Calculated properties

* gas-phase dissociation In(allyl)Me2 → In(allyl)Me + CH3: ωB97M-V//ωB97X-D3(BJ) (remark: not checked against measurements) bond dissociation energy at 0 K 2.69 eV